Calculated properties

La2YSbO7 (Imma, orthorhombic) / r2SCAN / distance to the next valence band: 0.22 eV
NaTm(CO3)2 (C2/c) / r2SCAN / distance to the next valence band: 0.41 eV
ordered Na0.5Li0.5GeCl3 (R3, rhombohedral) / r²SCAN+rVV10 / distance to the next valence band: 0.56 eV
CsMnZr6I14 (Cmce) / r²SCAN+rVV10 / distance to the next valence band: 0.00 eV
ordered BaTe0.5Se0.375S0.125 (R-3m, rhombohedral) / r²SCAN+rVV10 / distance to the next valence band: 0.00 eV
C15H16O2S2 (P-1) / r²SCAN+rVV10 / distance to the next valence band: 0.09 eV
pyroxene-type BiGaO3 / r2SCAN / distance to the next valence band: 0.09 eV
RuAs4 (P-1, triclinic) / r2SCAN / distance to the next valence band: 0.18 eV
NaZn2GaSe4 (I-42m, tetragonal) / r²SCAN+rVV10 / distance to the next valence band: 0.05 eV
K2CeCu2Se4 (C2/m, monoclinic) / r²SCAN+rVV10 / distance to the next valence band: 0.31 eV
CsPO2S (P-1, triclinic) / r²SCAN+rVV10 / distance to the next valence band: 0.00 eV
AgTaWO6 (P-31c, trigonal) / r2SCAN / distance to the next valence band: 0.12 eV
Ag3InGa2Se6 (I-4, tetragonal) / r²SCAN+rVV10 / distance to the next valence band: 0.05 eV
crocoite (lead(II) chromate) / r2SCAN / distance to the next valence band: 0.00 eV
BiMgTaO5 (P21/c) / r2SCAN / distance to the next valence band: 0.00 eV
C14H14O2Se (P-1) / r²SCAN+rVV10 / distance to the next valence band: 0.12 eV
C4H14CaN2O7 (P-1, triclinic) / r²SCAN+rVV10 / distance to the next valence band: 0.00 eV
K3Nb3O6(BO3)2 (P31m, trigonal) / r2SCAN / distance to the next valence band: 0.00 eV
C13H18N2O7 (P1, triclinic) / r²SCAN+rVV10 / distance to the next valence band: 0.09 eV
Ba4HfAs4 (P42/nmc, tetragonal) / r²SCAN+rVV10 / distance to the next valence band: 0.00 eV
La3AsS5Br2 (Cc, monoclinic) / r²SCAN+rVV10 / distance to the next valence band: 0.16 eV
SrPtH2Cl8 (P-1, triclinic) / r²SCAN+rVV10 / distance to the next valence band: 0.38 eV
Rb2Ba3Br8 (C2/m) / r²SCAN+rVV10 / distance to the next valence band: 0.00 eV
C8H8Cl4N4Pt (Cmce, orthorhombic) / r²SCAN+rVV10 / distance to the next valence band: 0.00 eV